At the GGA-PBEsol level, RP-phase Sr3Ti2O7 (pseudomorphic (001) layer on SrRuO3, I4/mmm symmetry) (remark: not checked against measurements) shows an ω_min of the optical phonons at Γ (24-atom cell, nonanalytic term excluded) of 43 cm^-1 and an ω_max(Γ) (optical modes, 24-atom cell, no LO-TO splitting) of 806 cm^-1.
At the r2SCAN with HSE06 band edges level, a Ni interstitial defect in gallium(III) phosphide (GaP) (remark: a lower state may be missing) shows a zero-phonon line for electron capture in charge state +1 of 1.79 eV, a d_FC (electron capture, initial charge state +1) of 0.12 eV, a ⟨ħω⟩ (e⁻ capture, initial q = +1) of 31 meV, a lower bound on the HR factor for electron capture at charge +1 of 3.8, a configuration-coordinate crossing-point barrier for electron capture by the +1 charge state of 5.83 eV and a luminescence band width at 300 K for capture of an electron by the defect with charge +1 of 0.20 eV.
At the transition-state theory on HSE06-D3(BJ)//r2SCAN+rVV10 level, bis(ethylcyclopentadienyl)ruthenium adsorbed on a full inhibitor layer of trimethoxy(propyl)silane (bound by Si(nPr)(OMe)3 + H* → SiC5H13O2* + CH4O; 2.5 per nm²) on amorphous HfO2 with 6.7×10¹⁴ OH/cm² (1.19 nm² supercell, gas pressure 10 Pa) (remark: not checked against measurements; one patch of a glass that a learned potential made; with estimated vibrations) shows a log10(equilibrium coverage) of the molecularly adsorbed species at 250 °C, as a fraction of sites and with reactions neglected of -8.1.
At the RPBE level, cubic silicon (Si) in Fd-3m (sheared along [11-2] on the (111) plane with hydrostatic pressure held at 8 GPa, remaining stresses relaxed, stress and strain referenced to the hydrostatically compressed crystal) shows a shear stress (true) at 1.4% applied shear strain of 0.76 GPa, a shear stress (true) at 3.5% applied shear strain of 1.84 GPa, a shear stress (true) at 7% applied shear strain of 3.44 GPa, a shear stress (true) at 10.5% applied shear strain of 4.65 GPa, a shear stress (true) at 14% applied shear strain of 5.45 GPa and a shear stress (true) at 17.5% applied shear strain of 6.04 GPa.
At the r2SCAN+rVV10 level, an unsupported (100) nanosheet comprising 2 cationic layers of orthorhombic Pca21-ZrO2 (polar axis: c, adsorbed H2O: 2 per face, cell area: 26 Å²) (remark: not checked against measurements) shows a mean effective coordination number CN_eff for cation plane 1 from the top surface and its counterpart from the bottom surface of 6.4.
According to HSE, tetragonal InCuPt2 in P4/mmm (remark: not checked against measurements) has a total Fermi surface area, summed over both spins of 22.4 Å⁻², a ⟨v_F⟩ of 10.4 ×10⁵ m/s and a density of states at the Fermi level of 0.226 states/(eV atom).
According to r2SCAN-D4//PBE0-D3(BJ), the gas-phase reaction YCp3 + H2O → YCp2(OH) + CpH (remark: not checked against measurements; the saddle lies below the separated products; the barrier from the reactants' complex may be much higher) has an enthalpy of activation, ΔH‡, at T = 298 K for a single step, with separated reactants as the zero of enthalpy of -6.8 kJ/mol.
At the LC-ωPBE-D3(BJ)/SMD//B3LYP-D4 with no outer waters level, the aqueous conversion of [Mn(NH3)5(H2O)]²⁺ (octahedral, sextet) to [Mn(NH3)5]²⁺ (trigonal bipyramidal, sextet) (stoichiometry completed with H₂O(l)) (remark: not checked against measurements) shows a standard Gibbs energy change at 25 °C of 2.9 kJ/mol.
At the GGA-PBEsol level, the ledge along [01-1] characteristic of vicinal planes tilted towards (111) from the (211) face of cubic molybdenum (Mo) in Im-3m (mean for Mo atoms coordinated by 8 atoms within 3.25 Å, non-reconstructed (322) vicinal with single-height steps separating terraces of width 9.0 Å) shows an outward displacement from the bulk position normal to the vicinal surface of -0.17 angstrom, a mean bond-length relaxation (d − d_bulk)/d_bulk of -3.1 % and a mean energy of the filled d states (E_F set to zero) of -2.22 eV.
According to CCSD(T)//PBE0-D3(BJ), the gas-phase reaction MgCp(OH) → MgCp + OH (remark: not checked against measurements) has a DH_298 (bond dissociation enthalpy) of 455.6 kJ/mol.
According to DD-PBE0, interstitial O in amorphous InGaZnO4 (at a site where it rests at charge 0 as a peroxide ion, with O bonded to Ga at 2.05 Å, and O bonded to In at 2.15 Å, In at 2.21 Å, In at 2.65 Å) (remark: a learned potential made the glass; not checked against measurements, and a related check on crystals missed; a single hole may be bound too weakly; one site in one model) has an effective electron–electron correlation energy U of -0.62 eV.
According to HSE06 on r2SCAN geometries, Ga-site As in the core of the 30° Ga-core Shockley partial in cubic gallium(III) arsenide (GaAs) in F-43m (Burgers vector 1/6⟨112⟩, line along ⟨110⟩, glide plane (111), core structure: glide set, with its core atoms paired along the line, one defect per 16.0 Å of line) (remark: not checked against measurements; includes the potential of a charged line, which depends on the cell) has a charge transition level ε(+2/+1) at the dislocation core, relative to the bulk VBM of 0.90 eV and a charge transition level ε(+1/0) at the dislocation core, relative to the bulk VBM of 1.05 eV.
At the DD-RSH-CAM level, a P interstitial defect in 2H-tungsten diselenide (remark: a lower state may be missing; this method missed its lab check) shows a highest stable defect charge state of 0.00 e and a lowest stable charge state q of -1 e.
At the r2SCAN+rVV10//rev-vdW-DF2 level, MoO(HCl)(NH2)Cl2 adsorbed on Mo/N-terminated β-Mo2N(001) (remark: the same calculation in rev-vdW-DF2 missed its lab check) shows an E_form (ref. Mo(s), HCl(g), NH3(g), H2O(g), H2(g)) of -6.69 eV.
At the r2SCAN+rVV10 level, cation-deficient wurtzite GaN with 4.17% of cation sites vacant to compensate Zr on 12.5% of cation sites (zero pressure, one Ga40Zr6N48 SQS, single-domain state) (remark: not checked against measurements) shows an e33 piezoelectric coefficient of 1.56 C/m², an e31 piezoelectric coefficient of -0.41 C/m², an e15 piezoelectric coefficient of -0.26 C/m² and an effective piezoelectric stress coefficient e31,f of a clamped film of -0.98 C/m².
According to HISS, O-deficient site (V_O) with 2 F added, close to the a-HfO2/a-InGaZn4O7 interface (distance from interface 1 into the amorphous InGaZn4O7: 1.8 Å) (remark: one site in one model; not checked against measurements) has a total binding energy with respect to 2 isolated F atoms (positive = stable), with the charge state held at 0 of 9.63 eV.
According to transition-state theory on ωB97M-V//r2SCAN+rVV10, the reaction Si-H* + Hf(NMe2)4 → Si-Hf(NMe2)3* + HNMe2 (Hf(NMe2)4 = tetrakis(dimethylamido)hafnium) on 2×1 reconstruction of the Si0.5Ge0.5 (100) surface terminated with one hydrogen per dimerized atom (1.22 nm² supercell, gas pressure 10 Pa) (remark: r2SCAN+rVV10 missed its lab check on sticking probabilities; a lower path may exist; one random arrangement of the alloy; with estimated vibrations) has a log10 of the site-normalized net reaction rate in s⁻¹ at 150 °C, with competing channels neglected of -3.5, a log10 of the site-normalized net reaction rate in s⁻¹ at 250 °C, with competing channels neglected of -3.3, a log10 of the site-normalized net reaction rate in s⁻¹ at 350 °C, with competing channels neglected of -3.2 and a log10 of the site-normalized net reaction rate in s⁻¹ at 450 °C, with competing channels neglected of -3.0.
At the RPBE ΔSCF on r2SCAN+rVV10 geometries level, an N atom (bonded to N and O) of intact adsorbed N2O on (2×2)-O_hcp/Ru(0001) at θ_O = 0.25 (θ = 0.99 nm⁻²) (remark: not checked against measurements; at best metastable, as a reacted form is lower) shows a core-level N 1s binding-energy shift (relative to N bonded to N and O in gaseous N2O, after adding the adsorbate-free surface's work function) of -4.60 eV.
According to PBEsol + transition-state theory with r2SCAN vibrations, V_Ta–V_Si complex in tetragonal ditantalum silicide (Ta2Si) in I4/mcm (remark: the same calculation in r2SCAN missed its lab check on diffusion in compounds) has a log10 of the basal-plane defect diffusion coefficient in cm²/s at 300 °C of -13.9.
According to r2SCAN ΔSCF on r2SCAN+rVV10 geometries, a Cl atom (in ClMo; bonded to Mo, and to 2 W of the surface) of the adsorbed product of the step MoCl3* → MoCl2* + Cl* (earlier: MoCl5 dissociates at its bond to Cl, then the fragment gives Cl to the face) on clean W(110) (θ = 0.88 nm⁻²) (remark: not checked against measurements; one Cl had left the Mo atom beforehand, which the equation doesn't show; the product may have lower forms) has a BE(Cl 2p3/2) + Φ(adsorbate-free surface) − BE(Cl 2p3/2, Cl bonded to H in HCl gas) of -3.65 eV, a Cl 2p3/2 initial-state shift vs. H-bound Cl in HCl(g), adsorbate-free surface work function added of 0.77 eV and a final-state contribution to the Cl 2p3/2 core-level shift relative to Cl bonded to H in gas-phase HCl, with the work function of the adsorbate-free surface added of -4.42 eV.
At the r2SCAN-D4//PBE0-D3(BJ) level, the gas-phase reaction Ti(NMe2)3(StBu) → Ti(NMe2)3(SH) + Me2C=CH2 (remark: not checked against measurements) shows a ΔH(298 K) of reaction of 62.9 kJ/mol.
At the DFT-LDA level, wurtzite AlN with Y on 33.3% of the cation sites ((0001) film at -1% biaxial strain, one quasi-random Al32Y16N48 cell) (remark: the same calculation in HSE06 missed its lab check) shows a calculated electronic band gap (counting any defect levels) of 2.78 eV.
At the RPBE//rev-vdW-DF2 level, an overlayer of SiF on Si-terminated HfSi(210) (b < c < a setting) (surface cell area 1.07 nm²) (remark: not checked against measurements; at best metastable in rev-vdW-DF2) shows an average formation energy ΔE_form per adsorbed species at 0.9 adsorbates/nm², with gaseous HF, SiH4 and H2 as references of -0.67 eV.
At the HSE level, tetragonal (P42/nmc) HfO2 doped with Mo on 6.25% of the cation sites and charge-compensating vacancies on 3.12% of the cation sites (zero external stress, random alloy modelled by one Hf29Mo2O64 SQS) (remark: not checked against measurements; the tetragonal cell is distorted, and is tetragonal only on average) shows a direction-averaged optical permittivity of 4.48.
According to ωB97M-V//ωB97X-D3(BJ), gaseous SF3⁺ (cation of: sulfur trifluoride) has a ground state multiplicity M of 1.
According to r2SCAN+rVV10, antipolar orthorhombic (Pbca) HfO2 where Sn occupies 3.12% of the cation sites and uncompensated vacancies occupy 1.56% of the O sites (zero external stress, random alloy modelled by one Hf31SnO63 SQS) has a cell volume per cation of 32.92 Å3.
At the ωB97M-V//ωB97X-D3(BJ) level, TiCl3Br⁺ → TiCl2Br⁺ + Cl (gas phase) (remark: not checked against measurements) shows a D(0 K) of 1.94 eV.
At the CCSD(T)//ωB97X-D3(BJ) level, gaseous CF4 (name: carbon tetrafluoride) (remark: not checked against measurements) shows an ionization energy (adiabatic, cation in loosely held pieces) of 14.43 eV.
According to rev-vdW-DF2//r2SCAN+rVV10, the reaction O-[C3H9Si]* + Hf(MeCp)2Me2 → O-Hf(MeCp)2Me* + [C3H9Si]Me (Hf(MeCp)2Me2 = dimethylbis(methylcyclopentadienyl)hafnium) at a full inhibitor layer of (dimethylamino)trimethylsilane (bound by SiMe3(NMe2) + H* → SiC3H9* + C2H7N; 2.8 per nm²), less one molecule per cell, on amorphous SiO2 with 4.1 OH per nm² (1.45 nm² cell) (remark: not checked against measurements; a higher saddle may lie on the way; from a constrained structure, not a true saddle; one patch of a glass that a learned potential made; the slab has a lower form) has a transition-state energy relative to the separated reactants of 2.69 eV and an activation energy E_a referenced to the adsorbed state of 3.49 eV.
At the scalar-relativistic PBE0 level, an isolated pair of neutral Zn and Ta atoms (lowest electronic state found, classical scattering by the repulsive part of the potential, by centre-of-mass energy) (remark: not checked against measurements) shows a MTCS at 100 eV of 4.34 Å², a MTCS at 300 eV of 2.78 Å², a MTCS at 1000 eV of 1.60 Å² and a MTCS at 3000 eV of 0.903 Å².
At the B3LYP-D4/C-PCM level, the cleavage of the Mo–O bond by HF in water for the MoO2(OH)-OMoO2OH cluster model of MoO3 (3 extra explicit H2O, [etchant] = 1 M, incoming ligand coordinates to the metal first) (remark: this method missed its lab check; the metal has fewer neighbors than in many solids, so may react far more easily than its film; the metal may hold too few waters; ωB97M-V's barriers on metals are below measured ones; forms with a further bridge, which can be much lower, were left out) shows a Gibbs free energy increase at 25 °C between the two points that define the ωB97M-V barrier of 46.0 kJ/mol.
At the scalar-relativistic Hartree-Fock level, the isolated neutral B–Zr diatomic system (lowest electronic state found, relative to the separated-atom limit) (remark: not checked against measurements) shows a V(r = 0.9 Å) of 61.95 eV, a V(r = 1 Å) of 37.83 eV, a V(r = 1.1 Å) of 23.46 eV, a V(r = 1.2 Å) of 14.68 eV, a V(r = 1.3 Å) of 9.056 eV and a V(r = 1.4 Å) of 5.547 eV.